Calculated properties

Calculations on Sc2NiGe3 (space group Cm) with DFT-r2SCAN yield an imaginary part of the dielectric constant due to interband transitions at 3 eV of 16 and an imaginary part of the dielectric constant due to interband transitions at 5 eV of 11. Calculations on ZrPd2Cu (space group No. 59) with DFT-r2SCAN yield an imaginary part of the dielectric constant due to interband transitions at 0.5 eV of 28, an imaginary part of the dielectric constant due to interband transitions at 0.75 eV of 28, an imaginary part of the dielectric constant due to interband transitions at 1 eV of 20, an imaginary part of the dielectric constant due to interband transitions at 1.25 eV of 16, an imaginary part of the dielectric constant due to interband transitions at 1.5 eV of 16 and an imaginary part of the dielectric constant due to interband transitions at 2 eV of 20.